compound; symmetry; system; functional; remark; result
α-Al₂O₃; -; Ge(Al)–V(Al) complex, charge -1, spin 1/2, about C1 symmetry, nucleus: Ge with 6 O at 1.84 to 1.95 Å, part of the defect, 5.46 Å from the atom with the most spin; DD-PBE0 on HSE06 geometries; -; "⁷³Ge quadrupolar coupling constant -8.53 MHz; spin density integrated over the atom's Voronoi cell 0.000 electrons"
HfCp2Cl2 adsorbed on 4H-SiC(0001), with one OH on each top Si atom; -; undissociated, 1.02 molecules/nm²; RPBE-D3//r²SCAN+rVV10; "not checked against measurements; an idealized termination"; energy of adsorption, negative when adsorption is favorable -0.65 eV
reaction Ru(EtCp)2* + O* → Ru(EtCp)* + cyclo[C(CH2CH3)(O)CHCHCHCH]* on Ru(0001) precovered with 5.0 O per nm²; -; slab area 1.59 × 10⁻¹⁴ cm² per cell; RPBE//rev-vdW-DF2; "the clean surface's value is doubtful; DFT didn't follow the whole path; the clean surface's cell may differ in width; it binds differently on the clean surface"; change in transition-state energy from the clean surface, with both energies relative to the gas 1.98 eV
monoclinic HfO2; P21/c; interstitial As, with the pure elements as reservoirs; rev-vdW-DF2 with HSE06 band edges; "a lower state may be missing; not checked against measurements"; "ΔH_f (E_F = E_VBM + E_g/2) 4.74 eV; lowest-formation-energy charge state at midgap 1 e"
N in place of one Pt atom 1.0 Å below the Si-terminated PtSi(011) surface; -; axes b < a < c, N relaxes off the site; BEEF-vdW on rescaled rev-vdW-DF2 geometries; the same calculation in rev-vdW-DF2 missed its lab check on pure metals; "substitutional incorporation energy (N source: gaseous NH₃ minus 3/2 H₂, Pt sink: crystalline Pt) 2.08 eV; segregation energy relative to the equivalent site 4.0 Å below the surface (negative if this site is favored) -0.08 eV"
SiCl adlayer on the Co(0001) surface; -; slab area 0.85 × 10⁻¹⁴ cm² per cell; rev-vdW-DF2; -; "eΦ at an adsorbate coverage of 7.1 per nm² 5.04 eV; adsorbate Bader charge, averaged over the adlayer, at 7.1 adsorbates/nm² 0.36 e; eΦ at an adsorbate coverage of 9.4 per nm² 4.90 eV; adsorbate Bader charge, averaged over the adlayer, at 9.4 adsorbates/nm² 0.36 e; eΦ at an adsorbate coverage of 10.6 per nm² 4.97 eV; adsorbate Bader charge, averaged over the adlayer, at 10.6 adsorbates/nm² 0.35 e"
XeF2 adsorbed on Si(100)-(2×1), with one OH and one H on each dimer, and every OH on the same side of the row; -; coverage 0.85 per nm², intact; HSE06-D3//r²SCAN+rVV10; "not checked against measurements; at best metastable, as a reacted form is lower in r2SCAN+rVV10"; energy of adsorption, negative when adsorption is favorable -0.45 eV
otherwise clean GaAs(001)-β2(2×4); -; "reaction C2H5* → H* + C2H4(g) (β-hydride elimination; the group's β H atom goes to a surface As atom that is bonded to its site) at a threefold atom at the trench's edge and the dimer atom that it bears (Ga-C2H5 and bare As), 2.55 nm² cell"; HSE06-D3(BJ)//r²SCAN+rVV10; not checked against measurements; "E_rxn to fully separated products 1.72 eV; reaction energy ΔE before by-product desorption, products adsorbed 1.10 eV; desorption energy of the gaseous product 0.62 eV"
MgSiO₃ in the amorphous state; -; reaction Si-O + H2O → Si-OH + H-O of one molecule with one Si-O bond, attack on the Si of one SiO4 unit, at a 1.71 Å bond selected for a low-lying product, leaving O shared by 2 Si and 1 Mg at 112° and 112° to that bond; PBE0-D3(BJ) on r²SCAN+rVV10 geometries; "the same calculation in r2SCAN+rVV10 missed its lab check on reaction energies; a learned potential made the glass; other bonds change too; the search is unsure in glasses with a metal; counted from a lower form of the glass"; product-state energy with the free molecule plus empty glass as the zero of energy (negative = more stable) -0.93 eV
P4mm PbTiO₃(001) slab between two SrO-terminated SrVO₃(001) electrodes held at the same potential; -; 17 cation planes thick, ending in TiO2, cubic perovskite SrVO3 strained to fit the film, abrupt single-domain model, at the interface that the polarization points away from; r²SCAN+rVV10; not checked against measurements; "interfacial separation (outermost film cations to first electrode plane) 2.12 Å; buckling of the first electrode layer 0.26 Å; areal Bader charge density of the nearer half of the electrode 2.71 e/nm²; mean Bader charge q_Bader of the film's outermost O -1.29 e; z(outermost O) − z(outermost cations) in the film (z pointing outward) 0.28 Å"
amorphous In-Zn oxide (In:Zn = 1:2); -; O atom (bonded to 3 In and 1 Zn at 1.99 to 2.27 Å), defect-free, quenched sample 2; LAK on r²SCAN geometries; "such values missed their lab check; a learned potential made the glass; the sign means little, as η is near 1"; C_Q(¹⁷O) -1.51 MHz
amorphous 4:2:3 indium-gallium-zinc oxide; -; "In atom (with a share of the trapped electrons; neighbours O at 2.09, 2.27 and 2.37 Å; nearest metal Zn at 2.74 Å; 2.63 Å from the defect) at interstitial H (charge -1; as a hydroxyl; nearest metals Zn at 2.5 Å, Zn at 2.5 Å, In at 2.6 Å, In at 2.9 Å and In at 3.0 Å)"; r²SCAN; "a learned potential made the glass; it may ionize in a larger cell; metals trap two of the electrons, and in HSE06 such forms are almost never as stable as charge +1"; n_s(defect) − n_s(no defect) within the same atom's sphere 0.25
an isolated pair of neutral Cl and Ti atoms; -; lowest electronic state found; scalar-relativistic r²SCAN; -; "HOMO level at 0.2 Å separation -5.61 eV; HOMO level at 0.25 Å separation -3.60 eV; HOMO level at 0.3 Å separation -4.11 eV; HOMO level at 0.35 Å separation -3.91 eV; HOMO level at 0.4 Å separation -4.02 eV; HOMO level at 0.45 Å separation -4.10 eV"
Ta₂O₅ in the amorphous state; -; reaction Ta-O + H2O → Ta-OH + H-O of one molecule with one Ta-O bond, min. found across such bonds; r²SCAN on r²SCAN+rVV10 geometries; "barely checked against measurements; a learned potential made the glass; probably about 0.2 eV too low, to judge by coupled cluster on molecules; the search is unsure in glasses with a metal; the attacked bond doesn't fully break"; TS energy (relative to the isolated molecule and bare glass) -0.17 eV
amorphous In-Ga-Zn oxide (In:Ga:Zn = 10:1:1); -; "In atom (neighbours O at 2.07, 2.22, 2.26, 2.29 and 2.30 Å; H at 1.81 Å; nearest metal In at 3.14 Å; 1.81 Å from the defect) at an O vacancy holding two H (charge 0; as two H on metals; the missing O was bonded to 4 In; nearest metals In at 2.1 Å, In at 2.2 Å, In at 2.3 Å, In at 2.3 Å and In at 3.4 Å)"; HSE06 ΔSCF on r²SCAN geometries; "not checked against measurements; a learned potential made the glass"; In 3d core-level binding energy shift relative to the In average in the defect-free film 0.12 eV
orthorhombic Hf0.5Zr0.5O2(100) on amorphous SiO2; -; "Si atom (bonded to 4 O at 1.59 to 1.82 Å; 2.9 Å from the defect's centre; 6.1 Å into the amorphous SiO2 from the interface) at an O vacancy (charge +2; 4.6 Å into the amorphous SiO2 from the interface) in a stack"; HSE; "one small model of the interface; the alloy is an ordered stand-in; atoms move off their sites"; q_IAO(Si) in the ground state 1.84 e
pristine (101̄0) facet of β-phase Si₃N₄; -; "surface Si atom (bonded to 3 N; 0.1 Å below the surface's top heavy atom; one of 3 alike)"; r²SCAN on r²SCAN+rVV10 geometries; -; "ground-state partial charge on Si from Bader analysis 2.98 e; Bader atomic charge q(Si) in the core-hole final state, hole charge counted 2.87 e"
H at the fcc Cu Σ13 (431)[1̄11] symmetric tilt boundary; -; areal solute density 1/0.98 nm⁻²; GGA-PBEsol; the same calculation in r2SCAN missed its lab check; min E_seg vs. interstitial solute in bulk Cu (E_seg < 0: segregation favored) -0.18 eV
InGaZnO₄ in the amorphous state; -; "O atom (bonded to 2 In, 1 Ga and 1 Zn; 3.85 Å from the defect) at interstitial H (charge +1; as a hydroxyl; nearest metals Zn at 2.3 Å, Zn at 2.4 Å, Zn at 2.5 Å, In at 2.5 Å and In at 2.7 Å)"; HSE06 on r²SCAN geometries; "such values missed their lab check; a learned potential made the glass"; C_Q(¹⁷O) -1.68 MHz
a shorted capacitor of wurtzite Al0.67Sc0.33N (0001) between Pt(111) electrodes; -; 8 cation planes thick, ordered alloy with zigzag chains of the rarer cation, fcc Pt strained to fit the film, abrupt single-domain model, with 2/3 N added for each outermost cation at its top interface, polarized away from the top interface; TASK on r²SCAN+rVV10 geometries; "the same calculation in HSE06 missed its lab check; an electrode reconstructed"; "n-type Schottky barrier with polarisation pointing away from the interface 2.84 eV; electron injection barrier at the electrode to which the polarization points 2.64 eV; hole barrier height for polarization directed away from the interface 1.07 eV; p-type Schottky barrier with polarisation pointing towards the interface 1.27 eV"
one B-for-Si substitution 6.1 Å deep in CoSi₂(111) with Si termination; -; -; BEEF-vdW on rescaled rev-vdW-DF2 geometries; "the same calculation in rev-vdW-DF2 missed its lab check on pure metals; the thin clean slab is slightly more stable with its upper planes slid; a whole plane shifted sideways, so it may depend on the slab's size"; substitutional incorporation energy (B source: gaseous BH₃ minus 3/2 H₂, Si sink: crystalline Si) 0.56 eV
Ge-doped rutile TiO₂ (1 Ge replacing Ti in 8 formula units); -; (110) film coherently strained to RuO₂, space group Cm, ideal rutile axes with a ≤ b, single domain, constant strain, T = 0 K; GGA-PBEsol; "the same calculation in r2SCAN+rVV10 missed its lab check; a very soft mode makes the permittivity uncertain normal to the film; for one orientation of the dopants; the cell is polar, so this may be a frozen ferroelectric's response; undoped rutile TiO2 comes out much too soft"; "smallest eigenvalue of the static dielectric tensor 151; intermediate principal static dielectric constant 291; static relative permittivity ε_r (maximum principal value) 319"
zinc-blende CdTe; -; Pt(Cd) defect; r²SCAN+rVV10; this charge state isn't settled; "net atomic charge of Pt from Bader analysis, defect charge state +2 -0.32 e; net atomic charge of Pt from Bader analysis, defect charge state +1 -0.33 e"
R-type MoSi₂N₄ bilayer with AbBcBbA BcCaCcB stacking; -; anions in capital letters, lowest plane first, gate-doped equally from both sides, carrier distribution at 300 K, atoms not allowed to move, steps give the vacuum over the slab relative to that under it, both extrapolated to the plane equidistant from the topmost and bottommost atoms; rev-vdW-DF2 with spin-orbit coupling; the same calculation in r2SCAN+rVV10 missed its lab check; electrostatic potential jump at a sheet electron density of 3×10¹³ cm⁻² 18.9 mV